Q: What does r2SCAN meta-GGA give for monoclinic GaZn2Fe6 in No. 12?
A: The orbital-resolved DOS at EF for Fe 3d (eV⁻¹ per Fe atom) is 0.55, the orbital-resolved DOS at EF for Zn 3d (eV⁻¹ per Zn atom) is 0.020, the orbital-resolved DOS at EF for Ga 4s (eV⁻¹ per Ga atom) is 0.049 and the orbital-resolved DOS at EF for Ga 4p (eV⁻¹ per Ga atom) is 0.29.

Task: estimate the r2SCAN meta-GGA result for SrAl2 in P4/nmm.
Answer: orbital-resolved DOS at EF for Sr 4d (eV⁻¹ per Sr atom) 0.20 and orbital-resolved DOS at EF for Al 3p (eV⁻¹ per Al atom) 0.13